- MgFeO2 (space group P4/mmm, no. 123): SevenNet-l3i5 (machine-learned potential) volume 9.9 Å³/atom
- Zr6B2CS3 (space group P-1), neutral S vacancy (site 1 of 2), 36-atom cell, from the pure elements: GGA-PBEsol defect formation energy 3.60 eV
- Ti3Pt2PdZn2Al (space group Amm2, no. 38), Mn(Ti) defect (site 1 of 2), 16.7% Mn: r²SCAN (remark: doubtful: the cells may be in different spin or electronic states, so their differences needn't come from the stated change) density of states within about 0.4 eV of the Fermi level 0.540 states/eV per atom
- Mg4Rh2PtAu (space group R-3m, no. 166): TASK density of states within about 0.4 eV of the Fermi level 0.232 states/eV per atom
- TaSiP (space group P4/nmm), (100) surface, 8.5 Å film: HSE (remark: doubtful: it includes the strain energy of another functional's geometry) surface energy 2.24 J/m2
- 4H-Ge, Li(Ge) defect (site 2 of 2), 3.12% Li: r²SCAN lattice constant a 3.995 Å, lattice constant c 13.23 Å, change in volume per atom 0.211 %
- Mg2SiO4 (space group P-3m1), C substituting for O (site 1 of 2), 1 in 24: MACE-MPA-0 (machine-learned potential) substitution energy 8.55 eV
- Mg3La3Ir2Au (space group P31m), neutral Mg interstitial, 27-atom cell, from the pure elements: vdW-DF3-opt2 (remark: doubtful: it includes the strain energy of another functional's geometry) defect formation energy 2.99 eV
- ScRuNiSi2 (space group I-4m2, no. 119), (100) surface plane, 11.5 Å film: HSE work function 4.49 eV
- Ta2WCu (space group P4/mmm, no. 123): HSE density of states within about 0.2 eV of the Fermi level 0.705 states/eV per atom, mean Fermi velocity 3.507 10⁵ m/s
- Cu2ZnSiSSe3 (space group Cm, no. 8): HSE energy of formation -0.58 eV/atom
- ordered In0.6Ga0.4Sb (space group Cm, no. 8): r2SCANh calculated widest gap near the Fermi level 0.437 eV, calculated gap between filled and empty levels 0.437 eV
- Co2C (space group Pnnm), (110) surface, 9.1 Å film: GGA-PBEsol surface energy 2.57 J/m2
- W3RhB3 (space group Cmcm, no. 63), neutral B(i) defect, 42-atom cell: HISS density of states within about 0.4 eV of the Fermi level 0.273 states/eV per atom
- Sc3InAl4N8 (space group Pm, no. 6), neutral V(Al) defect (site 3 of 4), 48-atom cell: HSE calculated widest gap near the Fermi level 1.689 eV, calculated gap between filled and empty levels 0.595 eV, net spin moment of the cell 3 μB, largest spin moment on one atom 0.587 μB
- LiIrPb2O6 (space group R3), Pt substituting for Li, 1 in 4: HSE density of states within about 0.4 eV of the Fermi level 0.259 states/eV per atom